First-principles data

Calculations on tetragonal Sr2Ca2Mg [I4/mmm] with PET-OMAD-S (machine-learned potential) yield a volume of 41 Å³/atom.